Calculated properties

Crystal & System & Functional & Remark & Result \\
\hline
O-site N dopant in amorphous InGaZnO (In/Ga/Zn = 3/1/1) & O site originally coordinated by Zn (1.92 Å) and two In (2.06 and 2.08 Å) & HSE06 (relaxed in HSE06) & a learned potential made the glass; not checked against measurements, and a related check on crystals missed; one site in one model & (+1/0) defect level below the bottom of the conduction band 0.72 eV; (0/−1) defect level below the bottom of the conduction band 0.65 eV; (+1/−1) defect level above the top of the valence band 1.54 eV; (+1/0) defect level above the top of the valence band 1.50 eV; (0/−1) defect level above the top of the valence band 1.58 eV \\
P6_3mc ZnO with a substitutional Zr_Zn concentration of 5.9×10²⁰ cm⁻³ (1.39% of Zn sites) & without spin-orbit coupling, periodic arrangement of neutral dopant atoms, undoped bulk r2SCAN cell dimensions & TASK on r2SCAN geometries & not checked against measurements & mean energy of the Zr d level in the conduction band relative to the VBM 4.47 eV; onset of the Zr d band within the conduction band, measured from the valence band top 4.40 eV; highest energy of the Zr d manifold in the CB relative to the VB edge 4.57 eV; occupancy of the Zr d level in the conduction band 0.0 %; degree of localisation on Zr of the Zr d level in the conduction band 70 % \\
freestanding (100)-oriented Hf$_{0.5}$Zr$_{0.5}$O$_2$ thin film 6 cation layers thick, cut from the ferroelectric orthorhombic Pca2_1 phase & polar axis c, Hf and Zr in alternate planes, 1×2 cell, bare, doped with 2 N for O and 1 O vacancy per 51 Å² cell, dopants in the second cation layer at the face with the lower vacuum level before doping & r2SCAN on r2SCAN+rVV10 geometries & the same calculation in r2SCAN+rVV10 missed its lab check; the doped film is only metastable with the dopants in the middle & ΔE$_{seg}$ referenced to the centre of the slab (negative favours segregation) -0.186 eV per N \\
gaseous SiFCl2Br & name: bromodichlorofluorosilane & ωB97M-V without VV10//ωB97X-D3(BJ) & - & μ 0.62 D; isotropic static electronic polarizability 10.5 Å³ \\
a 5-atom Cu cluster on α-cristobalite SiO2(101) with 4.9 Si-H per nm² & lowest form found, unreacted with the surface & PBEsol & the same calculation in r2SCAN+rVV10 missed its lab check; rests on an intact structure that is metastable against reacting with the surface; the program warned about an electronic state; a cluster changed between flat and heaped in this method; the flat form may be barely stable, or a saddle; the flat form isn't level & E$_b$/n relative to isolated adatoms (positive = attractive) 2.09 eV; detachment energy of one atom to an isolated adatom 2.56 eV; energy per atom above the bulk-metal reference 1.77 eV; per-atom atomisation energy of the adsorbed cluster into gas-phase atoms, leaving the clean slab 2.31 eV; dissociation energy into adsorbed 3-atom and 2-atom clusters 2.63 eV \\
Ge(100)-(2×1)-H phase with all dimers doubly occupied as H–Ge–Ge–H & band of the rock of CH3 bonded to N (mixed with the N-C stretch of CH2 bonded to C and N; the higher in wavenumber of 2 such; 3 modes per cell) at the reacting site after the step Ge-H* + Hf(NEtMe)4 → Ge-Hf(NEtMe)3* + HNEtMe, simulation cell of 1.3 nm² & r2SCAN+rVV10 & not checked against measurements; this method's intensities are noisy on Si and Ge, and weak ones by twofold or more; the product may have lower forms & infrared intensity per cell for polarization perpendicular to the surface 17 km/mol \\
Ru(0001), with a quarter layer of O in hcp hollows (2×2) & C atom (bonded to O and 2 C; one of 2 alike) of intact adsorbed acetylacetone (enol), coverage 0.99 per nm² & r2SCAN on r2SCAN+rVV10 geometries & - & C Bader charge (ground state) 0.77 e; Q$_{Bader}$ of C (final state, incl. core-hole charge) -0.40 e; number of electrons gained by the adsorbate on core-hole formation from Bader analysis, which overestimates the charge transfer 0.98; spread of initial-state C 1s binding-energy shifts over like sites (maximum minus minimum) 0.06 eV \\
free-standing ZrO$_2$ slab (parent phase: tetragonal P42/nmc, orientation: (112), cation layers: 8) & Miller indices referred to a 3.6 × 3.6 × 5.2 Å cell, 3 HCl adsorbed per 37 Å² surface cell on each side & r2SCAN+rVV10 & not checked against measurements & energy of the parent bulk crystal relative to the bulk monoclinic (P21/c) phase 60.9 meV per cation \\
the reaction SiHCl3* → SiCl3* + H* on Si-terminated Mo5Si3(110) & - & r2SCAN+rVV10//rev-vdW-DF2 & not checked against measurements & reaction energy with each species adsorbed separately -1.29 eV \\
reaction 3 Ir(CH2CHCH2)3(g) + 10 SiH2I2(g) → Ir3Si5(s) + 5 SiI4(g) + 9 CH3CHCH2(g) + 11/2 H2(g) & - & rev-vdW-DF2 & this method missed its lab check, putting depositions too far uphill & reaction energy (electronic) -12.57 eV; Gibbs reaction energy at 200 °C, all gases at 1 bar each -16.31 eV; Gibbs reaction energy at 300 °C, all gases at 1 bar each -17.15 eV; Gibbs reaction energy at 400 °C, all gases at 1 bar each -17.99 eV \\
O–Nb pair (neutral atoms, isolated) & lowest state identified, atoms colliding head-on, vs. initial relative kinetic energy & scalar-relativistic ωB97M-V & not checked against measurements & internuclear separation at closest approach for E = 1000 eV 0.4348 Å; internuclear separation at closest approach for E = 3000 eV 0.2836 Å \\
O interstitial in 10:1:1 (In:Ga:Zn) amorphous In-Ga-Zn oxide & site forming a peroxide in charge state 0, one O bonded to Zn (2.00 Å) and In (2.14 Å), the other to two In (2.17 and 2.41 Å) & DD-PBE0 & a learned potential made the glass; not checked against measurements, and a related check on crystals missed; a single hole may be bound too weakly; one site in one model; a lower form of another sort isn't counted & U_eff -0.73 eV \\